Compound, Symmetry, System, Theory, ΔEf [eV atom⁻¹]
orthorhombic Be₂ZnP₂, Ibam, without spin polarization, r2SCAN+rVV10, -0.25
orthorhombic BaGeSb, Cmcm, -, r2SCAN+rVV10, -0.66